DFT results

formula & case & functional & remark & BDE at 298 K [kJ/mol] & ΔS_rxn at 298 K and 1 bar [J/(mol K)] \\
\hline
gas-phase reaction Ir(MeCp)(C4H6) → Ir(MeCp) + butadiene & C4H6: butadiene & PBE0-D3(BJ) & not checked against measurements & 463.6 & 221 \\